{"formula": "Mg3Pd4Hg2", "sg": "P-3m1", "xc": "PBEsol", "volume per atom [Å^3/atom]": 17}
{"formula": "TaPt6Ge", "sg": "P4/mmm", "xc": "PET-MAD-S 1.6 (machine-learned potential)", "volume per atom [Å^3/atom]": 16}
{"formula": "C2Cl16Si6", "sg": "P-1", "case": "at 3 GPa", "xc": "rVV10", "volume per atom [Å^3/atom]": 21}
{"formula": "Ti5Co6Cu", "sg": "Immm", "xc": "EAM (force field)", "remark": "doubtful: it relaxed to a cell whose proportions differ from the given one's by over 8%", "volume per atom [Å^3/atom]": 14}
{"formula": "C8H6Te2", "sg": "P21/c", "case": "at 1.5 GPa", "xc": "r2SCAN+D3(BJ)", "volume per atom [Å^3/atom]": 12}
{"formula": "Ge7Si", "sg": "P-4m2", "case": "-1% uniaxial strain along [100]", "xc": "PBEsol", "volume per atom [Å^3/atom]": 22}
{"formula": "CdSbAs", "sg": "P3m1", "xc": "r2SCAN", "volume per atom [Å^3/atom]": 25}
{"formula": "HfZr2NiSi4", "sg": "Pm", "xc": "MACE-MPA-0 (machine-learned potential)", "volume per atom [Å^3/atom]": 16}